DFT results

[harmonic transition-state theory on rev-vdW-DF2] decomposition of *P2 to 2 *P over IrSi(011) with Si termination (axis convention b < a < c) (remark: this method missed its lab check on barriers): log10 of the forward rate constant in s⁻¹ (200 °C) = 4.0, log10 of the forward rate constant in s⁻¹ (300 °C) = 5.5, log10 of the forward rate constant in s⁻¹ (400 °C) = 6.6, log10 of the backward rate constant in s⁻¹ (300 °C, per site at unit coverages) = 10.1
[r2SCAN on HSE06 geometries] quartz (SiO₂) (space group P3₂21), copper interstitial defect adjacent to boron replacing silicon (Cuᵢ–B_Si), charge +1, spin 1/2, about C1 symmetry, nucleus: O with 2 Si at 1.68 to 1.69 Å and 1 Cu at 1.93 Å, 1.93 Å from the atom with the most spin: quadrupole coupling eQVzz/h of ¹⁷O = 4.97 MHz, net spin on the atom (in its Voronoi cell) = 0.038 electrons
[HSE06 (relaxed in HSE06)] interstitial O₂ molecule in a-InGaZnO of composition In:Ga:Zn = 1:3:2, next to a void, where at charge 0 it settles as molecular O₂ in the triplet state, both O atoms lacking bonds to metal cations (remark: a learned potential made the glass; not checked against measurements, and a related check on crystals missed; one site in one model): effective correlation energy U = 0.32 eV
[optB88-vdW//rev-vdW-DF2] MoOF₄ adsorbed on B-precovered Mo(110) with 23.2 B atoms per nm², slab cell with a surface area of 1.12 nm² (remark: the same calculation in rev-vdW-DF2 missed its lab check on clean surfaces): adsorption energy (negative if bound) = -0.56 eV